At the DFT-r2SCAN level, the Br_O defect in ordered Hf0.5Zr0.5O2 in P-1 (ordered alloy, host site 2i (neighbors: 1 × Hf, 2 × Zr, 1 × O, ⟨d⟩ = 2.20 Å)) shows a distance between Br and its nearest neighbor Zr in the 0 charge state of 2.50 Å and a Br displacement from the ideal lattice site, charge state 0 of 0.81 Å.